Computed values

With DFT-r2SCAN, we obtain for the point defect v_La^× in Pt3La2NaAs3 (R-3c) a total magnetic moment difference (cell with one vacancy minus perfect cell) of 0.00 μB. With DFT-HSE06, we obtain for Mg2CdZn2S5 (Pm) (carriers: holes) a minimum effective mass of holes over all directions at the HSE06 level of 0.30 m0, an assured valence-band density of states effective mass at the HSE06 level of 1.10 m0, a valence band complexity factor N_v*K* from HSE06 of 1.9, an assured hole complexity factor calculated with the HSE06 hybrid functional of 1.9 and a smallest HSE06 direct gap between the top two valence bands near the band edge of 0.13 eV. Calculations on Mn13Ge2I24 (P1) with r²SCAN+U+rVV10 yield a formation energy of -0.73 eV/atom. Calculations on α-diiron trioxide (R-3c) with DFT-PBEsol yield an incompressibility of 174 GPa. In the lab, Fe2O3 (R-3c) shows a bulk modulus of 225 GPa (corundum type, Birch-Murnaghan fit, K' fixed at 4). Calculations on Pd5AcSi (P4/mmm) with DFT-r2SCAN yield a formation energy of -0.69 eV/atom. Calculations on phosphorus(III) oxide (P21/c) with DFT-r2SCAN yield a calculated density of 2.34 g/cc, a formation energy ΔE_cp relative to the most competing phases of 156 meV atom⁻¹ and an E_coh of 4.68 eV/atom. Experimentally, P2O3 (monoclinic, P21/m) has a density of 2.135 g/cm³. Experimentally, P4O6 (P21/m) has a cohesive energy of 4393.7 kJ/mol (enthalpy of atomisation at 298 K). With DFT-HSE06, we obtain for Mg7O6F2 (P-3m1) a calculated energy gap of 6.62 eV. With DFT-r2SCAN, we obtain for the (001) face of Hg3Re3Hf5 (P4/nmm) an electron work function of 4.26 eV.